Calculated properties

At the r2SCAN level, NiMnO$_2$ (P4/mmm, No. 123) (remark: doubtful: it includes the strain energy of another functional's geometry) shows a ΔE$_f$ of -1.5 eV atom⁻¹.
According to PBEsol, HgZrH6 (R-3m) has a ΔE$_f$ of 0.1 eV atom⁻¹.
According to PBE, TeMo$_3$O$_{12}$ (Pm, No. 6) (remark: doubtful: it includes the strain energy of another functional's geometry) has a ΔE$_f$ of -1.4 eV atom⁻¹.
At the PET-MAD-S 1.6 (machine-learned potential) level, Sc$_5$N$_4$P (I4/m, No. 87) shows a ΔE$_f$ of -1.9 eV atom⁻¹.